Computed values

VF3 in Pm-3m
functional: MS1
DOS near E_F (about ±0.2 eV): 0.768 states/eV per atom
average Fermi velocity: 1.851 10⁵ m/s
degree of spin polarisation around E_F: 100 %
maximum site-projected spin moment: 1.913 μB

V6Ge2P in P-62m
functional: TPSS
DOS near E_F (about ±0.2 eV): 1.038 states/eV per atom

Ta3As in Pm-3n, in the unit cell of V3As
functional: revTPSS
remark: doubtful
DOS near E_F (about ±0.2 eV): 0.353 states/eV per atom

TaTiZnGa in I-4m2
functional: LDA (VWN)
DOS near E_F (about ±0.2 eV): 0.583 states/eV per atom
average Fermi velocity: 4.154 10⁵ m/s